First-principles data

Within r2SCAN+rVV10, Ir₃SiO₈ (space group Immm, orthorhombic) is found to have an E_form of -1.40 eV/atom.
Li₅PO (space group P4/mmm, tetragonal) was studied in HSE06 hybrid DFT, where its E_form equals -1.09 eV/atom.
Pb₂Zn₂S₃Se (space group R3m, rhombohedral) was studied in PBEsol+D3 (remark: doubtful: it includes the strain energy of another functional's geometry), where its E_form equals -0.62 eV/atom.
ZrMo₃S₇Te (space group P3m1, trigonal) was studied in r2SCAN+D3(BJ), where its E_form equals -1.02 eV/atom.
ZnB₂GeN₄ (space group I-42m, tetragonal) was studied in PET-OMat-S (machine-learned potential), where its E_form equals -0.40 eV/atom.
the zirconium tantalum germanide Zr₄TaGe₃ (space group I4/mcm, tetragonal) was studied in LDA+SOC (remark: doubtful: it includes the strain energy of another functional's geometry), where its E_form equals -0.79 eV/atom.
intermetallic HfZrIn₆ (space group P4/mmm, tetragonal) was studied in r2SCAN meta-GGA, where its E_form equals -0.24 eV/atom.
Within PET-MAD-S 1.6 (machine-learned potential), intermetallic TiW₄ (space group I4/m, tetragonal) is found to have an E_form of -0.10 eV/atom.
the silver cadmium sulfide Ag₂CdS₂ (space group P2₁/c, monoclinic) was studied in DFT (PBEsol), where its E_form equals -0.19 eV/atom.
Within r2SCAN meta-GGA, BaSrCdLaTe₄ (space group P2/m, monoclinic) is found to have an E_form of -1.54 eV/atom.
intermetallic TiPtPb (space group F-43m, cubic) was studied in PET-OMat-S+D3(BJ) (machine-learned potential), where its E_form equals -0.46 eV/atom.
Within vdW-DF, V₂Pt₂S₆TeSe (space group Cm, monoclinic) (remark: doubtful: it includes the strain energy of another functional's geometry) is found to have an E_form of -0.56 eV/atom.
Ni2Cu4SnBi7 (space group Pm) was studied in MACE-MPA-0 (machine-learned potential), where its E_form equals 0.07 eV/atom.
RuCuZn2 (space group P42/mmc) was studied in MACE-MPA-0 (machine-learned potential), where its E_form equals -0.05 eV/atom.
intermetallic In₃Y₄Fe₂ (space group P2/m, monoclinic) was studied in HSE06 hybrid DFT (remark: doubtful), where its E_form equals -0.37 eV/atom.
Within DFT (PBEsol), Mg3Pb4S3Se4 (space group R3m) is found to have an E_form of -0.84 eV/atom.
the barium zinc oxide BaZn₇O₈ (space group P3m1, trigonal) was studied in r2SCAN meta-GGA, where its E_form equals -1.71 eV/atom.
Within DFT (PBEsol), Sc4S2SeTe3 (space group Imm2) is found to have an E_form of -1.20 eV/atom.
Within r2SCAN meta-GGA, Zn₂SnSiO₆ (space group R3, rhombohedral) is found to have an E_form of -1.99 eV/atom.
the lithium rhenium chloride Li₂ReCl₆ (space group P-31m, trigonal) was studied in rVV10 (remark: not the ground state), where its E_form equals -1.37 eV/atom.
Within DFT (PBEsol), Cr2Nb2C3 (space group C2/m) is found to have an E_form of -0.46 eV/atom.
Within DFT (PBEsol), intermetallic Ni₃Ir₂Co₅ (space group P3m1, trigonal) is found to have an E_form of 0.08 eV/atom.
the barium strontium oxide BaSrO₂ (space group P4/mmm, tetragonal) was studied in DFT-LDA, where its E_form equals -2.97 eV/atom.
Within r2SCAN+D3(BJ), CsCdGaP2 (space group C2/m) (remark: doubtful: it includes the strain energy of another functional's geometry) is found to have an E_form of -0.37 eV/atom.
Within r2SCAN+D3(BJ), C₁₄H₂₀AuF₁₂N₂O₂ (space group P2/c, monoclinic) is found to have an E_form of -0.71 eV/atom.
the cadmium mercury zinc telluride CdHg₂ZnTe₄ (space group P-4m2, tetragonal) was studied in r2SCAN meta-GGA, where its E_form equals -0.37 eV/atom.
Within r2SCAN meta-GGA, the barium lithium selenide BaLi₄Se₃ (space group Cmcm, orthorhombic) is found to have an E_form of -1.66 eV/atom.
Within PET-OMat-S (machine-learned potential), intermetallic ScNbZr₆ (space group P-6m2, hexagonal) is found to have an E_form of 0.06 eV/atom.
intermetallic NbMoAuAl₅ (space group Pmm2, orthorhombic) was studied in WC, where its E_form equals -0.37 eV/atom.
Sr2MnZnO2SeS (space group P3m1) was studied in DFT (PBEsol), where its E_form equals -1.78 eV/atom.
Within rVV10, the iridium tin telluride IrSnTe₄ (space group P2/m, monoclinic) is found to have an E_form of -0.19 eV/atom.
YTi2Co3 (space group P4/mmm) was studied in MS2 (remark: doubtful: it includes the strain energy of another functional's geometry), where its E_form equals -0.30 eV/atom.